Compound  Space group  Theory  Result  expt.
Ga<sub>3</sub>ZnPr  I-4m2, No. 119  r2SCAN  density 7.13 g/cm³; energy above competing phases 3 meV/atom; states at Fermi level 0.24 per eV per atom  -
ErTb<sub>6</sub>Te<sub>8</sub>  Fm-3m, No. 225  r2SCAN  density 7.65 g/cm³; energy above competing phases 9 meV/atom; states at Fermi level 0.41 per eV per atom  -
beta-silver orthovanadate  -  r2SCAN  density 6.00 g/cm³; energy above competing phases 37 meV/atom; cohesive energy 4.31 eV/atom  -
Cu2CdSnSe3S  Cm  r2SCAN  density 5.50 g/cm³; energy above competing phases 13 meV/atom; cohesive energy 3.30 eV/atom  -
Hg<sub>2</sub>CuBSe<sub>4</sub>  I-4, No. 82  r2SCAN  density 7.33 g/cm³; energy above competing phases 39 meV/atom; cohesive energy 2.84 eV/atom  -
TiCa<sub>2</sub>O<sub>4</sub>  Pbam, No. 55  r2SCAN  density 3.77 g/cm³; energy above competing phases 43 meV/atom; cohesive energy 6.23 eV/atom  -
Dion–Jacobson layered perovskite Nb<sub>2</sub>LaCsO<sub>7</sub>  -  r²SCAN+rVV10  density 5.56 g/cm³; energy above competing phases 4 meV/atom; cohesive energy 6.65 eV/atom  -
Cu<sub>2</sub>Mg  Fd-3m, No. 227  r²SCAN+rVV10  density 6.03 g/cm³; energy above competing phases -51 meV/atom; cohesive energy 3.47 eV/atom; states at Fermi level 0.39 per eV per atom  density = 5.76 g/cm³ (single crystal, 298 K)
MgHgS2  P-4m2  r²SCAN+rVV10  density 5.01 g/cm³; energy above competing phases 57 meV/atom; cohesive energy 3.09 eV/atom  -
Cu<sub>2</sub>B<sub>2</sub>Se<sub>3</sub>S  C2, No. 5  r²SCAN+rVV10  density 5.43 g/cm³; energy above competing phases 33 meV/atom; cohesive energy 4.24 eV/atom  -
Fe2CoAl  F-43m  r2SCAN  density 7.04 g/cm³; energy above competing phases 69 meV/atom; cohesive energy 4.63 eV/atom; states at Fermi level 0.80 per eV per atom  -
PdSr<sub>8</sub>N<sub>4</sub>  R-3m, No. 166  r²SCAN+rVV10  density 4.00 g/cm³; energy above competing phases 29 meV/atom; cohesive energy 3.70 eV/atom; states at Fermi level 0.25 per eV per atom  -
ScSbS3  P21/m  r²SCAN+rVV10  density 3.76 g/cm³; energy above competing phases 48 meV/atom; cohesive energy 4.47 eV/atom  -
Mo<sub>7</sub>Nb  P4/mmm, No. 123  r2SCAN  density 9.98 g/cm³; energy above competing phases -1 meV/atom; cohesive energy 5.76 eV/atom; states at Fermi level 0.44 per eV per atom  -
PtMnTeO<sub>6</sub>  P-31c, No. 163  r²SCAN+U  density 7.38 g/cm³; energy above competing phases -14 meV/atom  -
Mn<sub>2</sub>CuO<sub>5</sub>  C2/c, No. 15  r²SCAN+U  density 5.38 g/cm³; energy above competing phases 71 meV/atom  -